Calculated properties

Crystal; Symmetry; System; Functional; Remark; Result
α-Al2O3; R-3c; interstitial Au, net spin 1 μB at charge 0 and 0 μB at charge -1; hybrid DFT (HSE06); "one charge is never the lowest (negative U); such energies were too low in their lab check"; "vertical emission energy for recombination of a conduction band electron with the defect in charge state 0 1.22 eV; vertical photoionization energy for electron emission from charge state -1 4.38 eV; photon energy of vertical emission on hole capture at charge -1, if radiative 3.73 eV; vertical absorption energy for exciting a valence band electron to the defect at charge 0 6.89 eV"
elemental silicon (Si); -; pair made of substitutional Al and a F interstitial, charge 0, atom: F with 1 Si at 1.69 Å and 1 Al at 1.79 Å, part of the defect; r2SCAN ΔSCF; "such values missed their lab check, which had only other elements; one k-point can split like atoms by about 0.3 eV"; "F 1s core-level binding energy shift relative to interstitial F in charge state +1 -0.65 eV; initial-state term of ΔE_B(F 1s) (reference: interstitial F, defect charge +1) -0.89 eV; core-hole screening contribution to the F 1s binding-energy shift with respect to the fluorine interstitial with charge +1 0.24 eV"
O2 on β-Si3N4(0001) (6.0 F/nm², 6.0 NH/nm²); -; molecular adsorbate, areal density 0.67 nm⁻²; HSE06-D3//r2SCAN+rVV10; not checked against measurements; adsorption energy, negative when adsorption is favourable -0.12 eV
gas-phase electron-impact dissociative ionization e + RhF(CO)2 → Rh(CO)2⁺ + F + 2e; -; -; r2SCAN-D4//ωB97X-D3(BJ); "not checked against measurements; a ground state's spin is unsure"; thermochemical threshold E_th(0 K) 12.58 eV
gaseous TaCl5; -; partial pressure 10 Pa in 100 Pa of N2; CCSD(T)//PBE0-D3(BJ); not checked against measurements; "base-10 logarithm of the equilibrium fraction of formula units that are monomeric at 100 °C 0.0; base-10 logarithm of the equilibrium fraction of formula units that are monomeric at 200 °C 0.0; base-10 logarithm of the equilibrium fraction of formula units that are monomeric at 300 °C 0.0; base-10 logarithm of the equilibrium fraction of formula units that are monomeric at 400 °C 0.0"
NO adsorbed on Ir(211); -; -; optB88-vdW//rev-vdW-DF2; the same calculation in rev-vdW-DF2 missed its lab check on binding energies; "harmonic Gibbs free energy of adsorption at 10 Pa and 200 °C -1.65 eV; harmonic Gibbs free energy of adsorption at 10 Pa and 300 °C -1.42 eV; harmonic Gibbs free energy of adsorption at 10 Pa and 400 °C -1.19 eV"
polar orthorhombic (Pca21) Hf0.5Zr0.5O2 with Y on 6.25% of the cation sites and compensating vacancies on 1.56% of the O sites; -; (001) film at +3% biaxial strain, one quasi-random Hf15Zr15Y2O63 cell; r2SCAN+rVV10; -; "effective coordination number of yttrium 6.3; mean bond distance of Y to its bonded neighbours 2.284 angstrom; effective coordination number of hafnium 6.4; mean bond distance of Hf to its bonded neighbours 2.143 angstrom; effective coordination number of zirconium 6.3; mean bond distance of Zr to its bonded neighbours 2.151 angstrom"
slab model of the orthorhombic Pca21 ZrO2 (110) surface (free-standing, 8 cation layers); -; c as polar axis, peroxo groups on both surfaces from 3 additional O per 37 Å² on each; r2SCAN+rVV10; "not checked against measurements; the k-mesh can miss a band edge"; "E_vac − E_VBM averaged over both surfaces 7.22 eV; electron affinity referenced to the mean vacuum level of the two surfaces 3.85 eV; calculated E_gap (counting any surface states) 3.4 eV"
clean (111) surface of platinum; -; "HfCl4 adsorbed on a full inhibitor layer of acetic acid (bound by AcOH → C2H3O2* + ½ H2; 7.2 per nm²), less one molecule per cell,, A = 1.67 nm² per cell"; transition-state theory on optB88-vdW//r2SCAN+rVV10; "not checked against measurements; with estimated vibrations"; "Arrhenius desorption activation energy of the intact molecule at 250 °C 1.01 eV; 150 °C rate constant for desorption as the intact molecule, as log10(k/s⁻¹) 5.2; 250 °C rate constant for desorption as the intact molecule, as log10(k/s⁻¹) 7.5; 350 °C rate constant for desorption as the intact molecule, as log10(k/s⁻¹) 9.0"
α-cristobalite SiO2 cut along the (101) plane and hydroxylated to 4.9 Q³ Si–OH groups per nm²; -; etch step (*O)3SiF + SF4(g) → (*O)2SiF2 + *OSF3 (SF4 breaking the Si-O back bond), simulation cell of 1.63 nm²; transition-state theory on RPBE//r2SCAN+rVV10; r2SCAN+rVV10 missed its lab check on barriers; "log10 of the reaction rate per free site in s⁻¹ from the gas phase at 1 Torr and 25 °C -30.6; log10 of the reaction rate per free site in s⁻¹ from the gas phase at 1 Torr and 250 °C -17.2; log10 of the reaction rate per free site in s⁻¹ from the gas phase at 1 Torr and 600 °C -9.9"
Pca2₁ HfO2 with 6.25% Y on cation sites, compensated by vacancies on 1.56% of O sites; -; (001) film, equibiaxial strain +2%, one SQS realization, cell contents Hf30Y2O63; r2SCAN+rVV10; -; "cell volume normalized per cation site 34.44 Å^3; mean polar displacement of the anions from their fluorite sites 0.252 angstrom; σ_in-plane, mean (+ tensile, − compressive) 8.4 GPa"
Pca2₁ ZrO2 with 6.25% Al on cation sites, compensated by vacancies on 1.56% of O sites; -; (111) epitaxial film, biaxial strain of 0%, alloy modelled by one Zr30Al2O63 SQS, spatially uniform switching by oxygen transit through the metal planes, via Pbcm; DFT (PBEsol); "the same calculation in r2SCAN+rVV10 missed its lab check; real films switch at far lower fields"; "intrinsic coercive field from max. dE/dP along the path, forward switching 15.9 MV/cm; homogeneous-switching coercive field from the path's steepest slope, backward 13.9 MV/cm"
bare 4H-SiC(11-20); -; "surface Si atom (bonded to 4 C; 1.5 Å below the surface's top heavy atom; one of 8 alike)"; HSE06 ΔSCF on r2SCAN+rVV10 geometries; -; "Si 2p3/2 BE (vs. E_vac, one-point calibration to experiment) 105.44 eV; ΔBE(Si 2p3/2) vs. the substrate peak -0.12 eV"
transformation of H2O plus Ge(OH)2(OGeH3)2 into GeH3(OH) plus Ge(OH)3(OGeH3) under aqueous conditions; -; 1 M undissociated species in pure water, implicit solvent only; ωB97M-V/SMD//B3LYP-D4; checked against only a few measurements; "Gibbs free energy of reaction at 25 °C -4.8 kJ/mol; electronic reaction energy ΔE 15.0 kJ/mol"
third intermediate in the aqueous oxidation of the In-P bond of In(OH)2(H2O)-PH2 (a cluster model of InP) by HO2⁻; -; "3 further explicit waters, etchant at 1 mol/L, multistep oxidation; at this point: with the bond whole and a new group other than water on the metal after the oxidant has split"; B3LYP-D4/C-PCM; -; length of the In–P bond to the leaving group 2.817 angstrom
isolated neutral Tc–Pd atom pair; -; lowest electronic state found, relative to the separated-atom limit; scalar-relativistic Hartree-Fock; not checked against measurements; "energy relative to the separated atoms at R = 0.3 Å 11571.7 eV; energy relative to the separated atoms at R = 0.35 Å 7967.8 eV; energy relative to the separated atoms at R = 0.4 Å 5483.2 eV; energy relative to the separated atoms at R = 0.45 Å 3886.3 eV; energy relative to the separated atoms at R = 0.5 Å 2849.0 eV; energy relative to the separated atoms at R = 0.6 Å 1630.7 eV"
gas-phase dissociative ionization e⁻ + BMe(OH2) → B(OH2)⁺ + CH3 + 2 e⁻; -; -; B2GP-PLYP-D3(BJ)//ωB97X-D3(BJ); not checked against measurements; thermochemical threshold E_th(0 K) 10.12 eV
H adatom on clean Ru(10-10); -; areal density of adsorbates: 1.09 nm⁻²; vdW-DF2; the same calculation in r2SCAN+rVV10 missed its lab check; "adsorption energy, negative when adsorption is favourable -2.76 eV; E(adsorbate/surface) − E(surface) − ½E(H2) -0.31 eV"
loss of H⁺ from [Y(HO2)(H2O)6]²⁺ to form [Y(HO2)(OH)(H2O)5]⁺ in aqueous solution; -; ligand, in any protonation state: peroxide; ωB97M-V/SMD//B3LYP-D4 with no outer waters and a literature proton hydration energy; "this method missed its lab check; the method's mean absolute error on like measurements is 4.1 log units"; "pKa value at 25 °C 8.2; Δ_rG° at 25 °C 46.7 kJ/mol"
elementary step CCHCHCHCCC* + * → CCCHCHCCC* + H* on Mo(110); -; -; rev-vdW-DF2; the barrier may be far too high, as the path may not begin at the reactant's lowest pose; "C-H bond length in the transition state (breaking bond) 1.51 angstrom; absolute value of the transition-state imaginary frequency, frozen slab 843 cm^-1; net charge on the adsorbate at the saddle point (Bader partitioning) -2.91 e; ZPE(TS) − ZPE(reactant state) -0.13 eV"
one Ta atom on suspended single-layer 1H-MoTe2 containing one Mo vacancy; -; -; rev-vdW-DF2 on r2SCAN+rVV10 geometries; the same calculation in r2SCAN+rVV10 missed its lab check; "depth of the deepest binding site below the free-atom energy (positive if bound) 12.10 eV; transition-state energy for penetration relative to the free atom -4.77 eV; energy of the lowest-energy site referenced to the adatom on the pristine sheet -9.87 eV; transition-state energy for passing through the sheet, relative to an adatom on the pristine sheet -2.54 eV"
zinc monoxide (ZnO); -; pair made of a Zn monovacancy and a H interstitial, charge 0, spin 1/2, about C1 symmetry, nucleus: Zn with 4 O at 1.94 to 2.00 Å, 2.0 Å from the atom with the most spin, the higher in isotropic coupling's size of 2 such; PBEsol on HSE06 geometries; -; "⁶⁷Zn quadrupolar coupling constant C_Q 11.2 MHz; integrated spin magnetization in the atom's Voronoi volume 0.014 electrons"
interstitial O in amorphous In-Ga oxide (In:Ga = 3:1); -; at a site where it rests at charge 0 as a peroxide ion, with O bonded to In at 2.16 Å, In at 2.25 Å, In at 2.45 Å, and O bonded to Ga at 2.01 Å, In at 2.10 Å; HISS; "a learned potential made the glass; not checked against measurements, and a related check on crystals missed; a single hole may be bound too weakly; one site in one model; a lower form of another sort isn't counted"; "(0/-) level's depth below the conduction band minimum 0.07 eV; (-/2-) level's depth below the conduction band minimum 1.88 eV; (0/-) level relative to the valence band maximum 3.07 eV; (-/2-) level relative to the valence band maximum 1.26 eV"
gas-phase dissociative electron attachment e⁻ + Sn(NMe2)3 → Sn(NMe2)2 + NMe2⁻; -; -; B2GP-PLYP-D3(BJ)//ωB97X-D3(BJ); not checked against measurements; thermochemical threshold E_th(0 K) 0.32 eV
elemental rhodium (Rh); #225; P interstitial, energetically favored site, phosphorus surrounded by 6 Rh, supplied by PH3 decomposition giving off H2; RPBE on rescaled r2SCAN geometries; not checked against measurements; "energy of solution ΔE_sol (ZPE not included) 0.66 eV; solution energy including r2SCAN zero-point energy 0.51 eV"
InGaZnO4 (amorphous); -; "O atom (bonded to 1 In, 1 Ga and 1 Zn; 2.71 Å from the defect) at interstitial H (charge +1; as a hydroxyl; nearest metals Zn at 2.5 Å, Ga at 2.5 Å, In at 2.6 Å, Zn at 2.6 Å and In at 2.9 Å)"; DFT (r2SCAN); "not checked against measurements; a learned potential made the glass; includes a lasting rearrangement of the glass; without the cell's charged background, about 0.2 eV higher per unit of positive charge; with the core hole its sign may differ"; "initial-state O 1s core-level shift (CLS) from the mean O binding energy in the defect-free film -0.04 eV; initial-state contribution to the O 1s binding energy shift, referenced to the same atom with no defect present 0.12 eV"
amorphous multicomponent oxide with In, Ga and Zn cations in a mole ratio of 10:1:1; -; "O atom (bonded to 2 In, 1 Ga and 1 Zn; 3.61 Å from the defect) at interstitial H (charge -1; as H on metal; nearest metals In at 1.9 Å, In at 2.0 Å, Ga at 2.8 Å, Ga at 3.0 Å and In at 3.1 Å)"; DFT (r2SCAN); "such values missed their lab check; a learned potential made the glass; usually not the lowest form at this charge"; "C_Q(¹⁷O) 2.05 MHz; η (EFG) 0.76"
interstitial H near the interface of SiO2 with Al0.25Ga0.75N of either polarity; -; 4.8 Å into the Al0.25Ga0.75N from interface 2, the N face, (000-1), of Al0.25Ga0.75N against SiO2, bonded to 1 N at charge +1, bonded to 2 Al + 1 Ga at charge -1, Fermi level at the VBM of Al0.25Ga0.75N, against H2 molecules; HISS; "one site in one model; not checked against measurements"; "defect formation energy E_f for q = +1 -1.46 eV; defect formation energy E_f for q = 0 3.07 eV; defect formation energy E_f for q = -1 5.34 eV"
gallium mononitride (GaN); -; Ni_i migration, path: the lowest for long-range travel within one plane, charge +2; DFT (r2SCAN); "a rival form or path lies close; the supercell may bias an open shell's anisotropy; not checked against measurements"; "strain derivative of the migration barrier for biaxial strain in the (001) plane (tensile positive) -65 meV/%; min. dE_m/dε over orientations (uniaxial stress ∥ [100], tensile ε > 0) -37 meV/%; (∂E_m/∂ε)_max over orientations, uniaxial stress along [100], tension positive 8 meV/%"
c-boron monoarsenide; -; Si interstitial; hybrid DFT (HSE06); "a lower state may be missing; this method missed its lab check"; "(2+/0) level relative to the valence band maximum 0.89 eV; (2+/0) level's depth below the conduction band minimum 0.93 eV; (0/-) level relative to the valence band maximum 1.52 eV; (0/-) level's depth below the conduction band minimum 0.31 eV"
F-43m SiGe host with aluminum incorporated at 3.12% of the germanium lattice positions (7.3×10²⁰ cm⁻³); -; ordered alloy, neutral dopants in a periodic supercell, undoped r2SCAN lattice parameters, without SOC; DFT (r2SCAN); not checked against measurements; "Fermi-surface band velocity as a fraction of the undoped band's, corrected for folding by the dopant superlattice 0.98; Bloch character of the unfolded band at the Fermi energy 93 %; aluminum admixture in the band at the Fermi energy 2.7 %; pre-doping band weight on the replaced atom at E_F 1.9 %"
amorphous HfO2 film surface with an areal OH density of 6.7/nm²; -; "reaction [C4H9O3P]H* + MoO2Cl2 → [C4H9O3P]MoO2Cl* + HCl at a full inhibitor layer of butylphosphonic acid (bound by BuPO3H2 + OH* → PC4H10O3* + H2O; 3.3 per nm²), A = 1.19 nm² per cell"; r2SCAN+rVV10; "an unconfirmed saddle; one patch of a glass that a learned potential made"; "Bader partial charge on the reacting O atom in the transition-state structure -1.44 e; Bader partial charge on the reacting H atom in the transition-state structure 0.53 e; Bader partial charge on the reacting Mo atom in the transition-state structure 2.62 e; Bader partial charge on the reacting Cl atom in the transition-state structure -0.57 e"